[r2SCAN] SnPbSr2O6 (P4/mmm, No. 123): volume per atom = 14.3 Å^3/atom
[LDA] fcc Pt: DOS near EF (about ±0.2 eV) = 1.710 states/eV per atom, mean Fermi speed = 4.517 10⁵ m/s, Hill-averaged shear modulus GH = 69.69 GPa, VRH-averaged elastic modulus E = 194.6 GPa, single-crystal elastic constant C11 = 387.6 GPa, single-crystal elastic constant C12 = 275.5 GPa [observed: shear modulus = 64 GPa (approximate, sample dependent), Young's modulus = 172 GPa (293 K), C11 = 346.7 GPa (fcc, 298 K), C12 = 251 GPa (fcc)]